Simulation summary

With RPBE//rev-vdW-DF2, we obtain for the reaction Ru(chd)(CO)3* → Ru(CO)3* + chd* on Ru(0001) precovered with 3.8 NH per nm² (1.59 nm² cell, chd: 1,3-cyclohexadiene) (remark: the barrier may be too high, as the path starts above the reactants' lowest state; only an estimate, as no saddle converged; the clean surface's value is doubtful) a coverage-induced shift of the transition-state energy from its clean-surface value, both relative to the gas phase of 0.44 eV.
With rev-vdW-DF2, we obtain for the reaction Mo(N(CH3)2)4* → Mo(N(CH3)2)3* + N(CH3)2* on Si-terminated tetragonal MoSi2(112) precovered with 3.6 N(CH3)2 per nm² (1.65 nm² cell) (remark: this method missed its lab check on clean surfaces' barriers; the clean surface's value is doubtful; DFT didn't follow the whole path; it binds differently on the clean surface) a coverage-induced shift of the transition-state energy from its clean-surface value, both relative to the gas phase of 2.70 eV.
With rev-vdW-DF2, we obtain for the reaction Ir(EtCp)(cod)* → Ir(cyclo[CCH2CH2CHCHCH2CH2CH])(EtCp)* + H* on Ir(111) precovered with 7.4 O per nm² (1.61 nm² cell, cod: 1,5-cyclooctadiene) (remark: this method missed its lab check on clean surfaces' barriers; it binds differently on the clean surface) a coverage-induced shift of the transition-state energy from its clean-surface value, both relative to the gas phase of 0.62 eV.
With rev-vdW-DF2, we obtain for BH₃(ads) → BH₂(ads) + H(ads) on Mo(110) at a Cl precoverage of 8.9 nm⁻² (1.12 nm² cell) (remark: this method missed its lab check on clean surfaces' barriers) a coverage-induced shift of the transition-state energy from its clean-surface value, both relative to the gas phase of 1.68 eV.